orthorhombic U2Ru5In (Pbam) / r2SCAN / K0: 214 GPa
monoclinic MgFeP4O12 (C2/c) / r2SCAN+U / rigidity modulus: 43 GPa / Young's modulus E: 106 GPa
Cd2SiTe4 (I-42m) / r2SCAN / cell volume per atom: 34.9 A^3/atom
orthorhombic Sr23MgHf4O32 (Amm2) / r2SCAN0 / net magnetization: 0.00 μB per atom